{"formula": "Cs2AgNbS4", "sg": "Fddd", "xc": "hybrid DFT (HSE06)", "enthalpy of formation [eV per atom]": -1.17}